First-principles data

compound  space group  case  method  remark  E_surf [J/m²]
hexagonal close-packed Ru  -  (10-12) facet  r2SCAN  -  3.34
W7Nb  P4/mmm  (100) facet  r2SCAN  -  3.40
TcSc3  P6_3/mmc  (21-32) facet  r2SCAN  perhaps lowered by a distortion  1.19
GaCo4Fe2Si  R-3m  (01-15) facet  r2SCAN  -  2.61